| Compound | Case | Method | Remark | Result |
|---|---|---|---|---|
| a-HfO2 slab with 6.7 surface OH per nm² | reaction O-H* + Hf(NO3)4 → O-Hf(NO3)3* + HNO3 at a full inhibitor layer of acetic acid (bound by AcOH + OH* → C2H3O2* + H2O; 6.7 per nm²), less one molecule per cell,, 1.19 nm² slab cell, gas phase at 10 Pa | transition-state theory on ωB97M-V//r2SCAN+rVV10 | not checked against measurements; a surface atom is drawn up, over an unknown barrier; from a constrained structure, not a true saddle; one patch of a glass that a learned potential made; with estimated vibrations | base-10 logarithm of the per-site net rate in s⁻¹ at 150 °C, assuming no competing reactions -0.9; base-10 logarithm of the per-site net rate in s⁻¹ at 250 °C, assuming no competing reactions 0.7; base-10 logarithm of the per-site net rate in s⁻¹ at 350 °C, assuming no competing reactions 0.1 |
| amorphous SiO2 with 4.1 OH per nm² | bis(1-dimethylamino-2-propoxo)copper adsorbed on a full inhibitor layer of (dimethylamino)trimethylsilane (bound by SiMe3(NMe2) + H* → SiC3H9* + C2H7N; 2.8 per nm²), less one molecule per cell,, 1.45 nm² cell, gas at 10 Pa | transition-state theory on optB88-vdW//r2SCAN+rVV10 | not checked against measurements; one patch of a glass that a learned potential made; the slab has a lower form; with estimated vibrations | base-10 logarithm of the equilibrium fractional coverage of the intact adsorbate at 250 °C, without reactions -2.2 |